First-principles data

With PBEsol+D3(BJ), we obtain for ordered Ba0.25Sr0.25Ca0.5I2 in #71 an alloy formation enthalpy from the Cmmm parent compounds SrCaI4 and BaCaI4 of 1.635 meV per atom.